α-cristobalite SiO2(101) with 4.9 single silanols per nm², band of the skeletal bend at CH bonded to two C and Hf (the lower in wavenumber of 2 such; 2 modes per cell) at the reacting site before the step O-Hf(C5H5)(NMe2)2* → O-HfH(C5H5)(NMe2)* + MeN=CH2 (earlier: HfCp(NMe2)3 binds at O-H and loses NMe2 as HNMe2), 1.6 nm² cell by GGA-PBEsol (remark: not checked against measurements) → integrated IR absorption intensity per cell, polarised along the surface normal 0.3 km/mol
Si(001)-(2×1) surface terminated with hydrogen except at the reaction site, band of the Si-H stretch of SiH2 bonded to two Si (the lower in wavenumber of 2 such; one mode per cell) at the reacting site before the step Cl* + H* → HCl(g) (with one atom from each of two neighbouring top atoms that aren't dimerised (SiH-Cl and SiH-H); each site atom also has an outer H), 2.4 nm² cell by r2SCAN+rVV10 (remark: not checked against measurements; this method's intensities are noisy on Si and Ge, and weak ones by twofold or more) → integrated IR absorption intensity per cell, polarised along the surface normal 2.7 km/mol